First-principles data

Formula	Functional	Remark	log10 of the forward rate coefficient in s⁻¹ at 200 °C	log10 of the forward rate coefficient in s⁻¹ at 300 °C	log10 of the forward rate coefficient in s⁻¹ at 400 °C
surface dissociation step SiClI3* + * → SiI3* + Cl* on Ni/Si-terminated NiSi(111)	harmonic transition-state theory on RPBE//rev-vdW-DF2	the path may rise further; a lower path, on which other bonds change too, may exist; only an estimate, as no saddle converged; the reactant is unbound in this method, so this means little	6.0	7.2	8.0